compound, space group, functional, remark, formation energy referenced to the Pm-3m phases of NiMn and CoMn [meV atom⁻¹]
tetragonal CoNiMn2, P4/mmm, AM05, doubtful: it includes the strain energy of another functional's geometry, 6.796